Calculated properties

Within HSE06, the (B_Si + Mg_Si) complex in α-quartz silica (minimum-energy configuration at every charge state) (remark: not checked against measurements) is found to have a relaxation volume (charge -1, Fermi level at the valence band top) of 17.7 Å³, a relaxation volume (charge -1, Fermi level at the conduction band bottom) of 0.9 Å³, a slope of the formation energy with tensile biaxial strain in the (001) plane (charge -1, Fermi level at the valence band top) of -64 meV/%, a slope of the formation energy with tensile strain under uniaxial stress along [100] (charge -1, Fermi level at the valence band top, minimum over orientations) of -82 meV/% and a slope of the formation energy with tensile strain under uniaxial stress along [100] (charge -1, Fermi level at the valence band top, maximum over orientations) of 13 meV/%.

HCOOH adsorbed on the MeCp-precovered Ru(0001) surface (1.9 MeCp/nm²) (surface cell area 1.59 nm²) was studied in r2SCAN+rVV10//rev-vdW-DF2 (remark: the same calculation in rev-vdW-DF2 missed its lab check on clean surfaces; the clean surface's cell may differ in width), where its change in adsorption energy from the clean surface (positive if weaker) equals 0.04 eV.

Within HSE06, the (C_O + La_Hf) complex in monoclinic hafnia (charge +2, spin 1/2, on the O site with 3 Hf at a mean 2.08 Å, about C1 symmetry, nucleus: O with 1 C at 1.40 Å and 3 Hf at 2.22 to 2.39 Å, 1.4 Å from the atom with the most spin) is found to have a principal ¹⁷O hyperfine value (smallest in size) of 0.27 MHz, a principal ¹⁷O hyperfine value (middle in size) of 1.77 MHz, a principal ¹⁷O hyperfine value (largest in size) of -55.0 MHz and a core-polarization part of the isotropic ¹⁷O hyperfine coupling of 13.7 MHz.

Within HSE06 ΔSCF on r2SCAN+rVV10 geometries, a C atom (in C5H7NiO2; bonded to H and 2 C) of the adsorbed product of the step Si-H* + Ni(acac)2 → Si-Ni(acac)* + Hacac on Si(100)-(2×1), with one H on each dimer atom (coverage 0.85 per nm²) (remark: its lab check passed, but had no case like this; the product may have lower forms) is found to have a core-level C 1s binding energy (from the vacuum level of the adsorbate-free surface, calibrated to one measured line) of 288.46 eV.

Within LAK on r2SCAN geometries, a Ga atom (bonded to 4 O; 3.60 Å from the defect) at interstitial H (charge +1; as a hydroxyl; nearest metals In at 2.6 Å, Zn at 2.7 Å, In at 2.7 Å, Ga at 2.7 Å and In at 3.0 Å) in non-crystalline In–Ga–Zn oxide with [In]:[Ga]:[Zn] = 2:1:2 (remark: such values missed their lab check; a learned potential made the glass) is found to have a quadrupole coupling C_Q of ⁷¹Ga of 25.9 MHz.

Within LC-ωPBE-D3(BJ)/SMD//B3LYP-D4, the aqueous cleavage of the Si-Si bond of SiH(SiH3)2-SiH3 (a cluster model of silicon) by OH⁻ (3 further explicit waters, etchant at 1 mol/L, associative path) (remark: this method missed its lab check) is found to have a Gibbs energy of the product complex relative to the separated reactants (25 °C) of -36.2 kJ/mol.

Within PBEsol on rescaled r2SCAN geometries, He at a vacancy trap on the Al sublattice of cubic IrAl in Pm-3m (He coordinated by 8 Ir and 6 Al) (remark: not checked against measurements; the real crystal is probably full of vacancies, unlike this ideal one) is found to have a binding energy of interstitial He to the vacancy (positive if they attract, without zero-point energy) of 4.13 eV and a binding energy of interstitial He to the vacancy (positive if they attract, with zero-point energy from r2SCAN) of 4.17 eV.

Within r2SCAN, cubic nickel monoaluminide in Pm-3m (tensile loading in the [210] direction, uniaxial stress state) (remark: past the first instability in r2SCAN) is found to have a volume change (at 45% tensile strain) of 15.7 %.

The (Ca_Al + Ti_Al) complex in aluminum nitride (minimum-energy configuration at every charge state) was studied in DD-r2SCAN (remark: not checked against measurements), where its lowest principal value of the elastic dipole (positive if it expands the crystal) (charge +1, Fermi level at the valence band top) equals 18.3 eV, its middle principal value of the elastic dipole (positive if it expands the crystal) (charge +1, Fermi level at the valence band top) equals 19.9 eV and its highest principal value of the elastic dipole (positive if it expands the crystal) (charge +1, Fermi level at the valence band top) equals 22.3 eV.

rupture of the silicon–carbon bond of the low-k organosilicate model compound Si(OH)3-CH3 by the HF2⁻ anion in an aqueous medium (associative attack at 1 molar etchant, with 6 more water molecules included explicitly) was studied in r2SCAN-D4/SMD//B3LYP-D4 (remark: this method missed its lab check), where its Gibbs energy barrier at 25 °C (largest rise from the reactants or any minimum reached first) equals 139.0 kJ/mol and its log10 of the Eyring rate per bond in s⁻¹ (25 °C, 1 mol/L of etchant) equals -11.6.

Br in bcc Mo at the Σ = 3 symmetric tilt boundary, GB plane (112), rotation axis [1-10] (substitutional at the most open Mo site, one solute per 0.73 nm²) was studied in r2SCAN (remark: this method missed its lab check), where its segregation energy from a substitutional site in bulk Mo (negative if bound) equals -0.31 eV.

the reaction Ti(N(CH3)2)2(Cp)* → Ti(N(CH3)2)(Cp)* + N(CH3)2* on Si/Ti-terminated C54-TiSi2(131) (axes a < b < c) was studied in r2SCAN+rVV10//rev-vdW-DF2 (remark: the same calculation in rev-vdW-DF2 missed its lab check; no saddle was found on the path), where its energy of the proposed path's top above the adsorbed reactant equals 0.18 eV.

gaseous WF5(NEt2) (name: (diethylamido)pentafluorotungsten) was studied in binary-encounter-Bethe (BEB) theory on G0W0 levels//ωB97X-D3(BJ) (remark: not checked against measurements), where its peak total electron-impact ionization cross section equals 22.7 Å² and its electron energy at the peak of the ionization cross section equals 94 eV.

Within r2SCAN, an O atom (bonded to 2 In and 2 Zn; 3.99 Å from the defect) at an O vacancy (charge +2; the missing O was bonded to 3 In and 1 Zn; nearest metals Zn at 2.1 Å, In at 2.4 Å, In at 2.5 Å, In at 2.6 Å and In at 3.1 Å) in a-In-Zn-O (cation ratio In:Zn = 5:1) (remark: not checked against measurements; a learned potential made the glass; without the cell's charged background, about 0.2 eV higher per unit of positive charge; with the core hole its sign may differ) is found to have an initial-state O 1s binding-energy shift (relative to its element's mean in the defect-free film) of -0.33 eV and an initial-state O 1s binding-energy shift (relative to the same atom without the defect) of -0.03 eV.

a 5-atom Sn cluster on monolayer 1T-HfS2 (unreacted with the surface) was studied in r2SCAN+rVV10 (remark: this method missed its lab check), where its energy of the heaped or upright form less the flat-lying form equals -0.14 eV.

Within harmonic transition-state theory on RPBE//rev-vdW-DF2, the reaction SiH3CH3* → CH3* + SiH3* on Si-terminated PtSi(011) (axes b < a < c) precovered with 15.8 Si per nm² (surface cell area 1.58 nm²) (remark: the surface itself rearranges; the layer rearranges into a lower form than its reference; the search may have missed a lower arrangement of the layer) is found to have a log10 of the backward rate constant in s⁻¹ (300 °C, per site at unit coverages) of -14.4.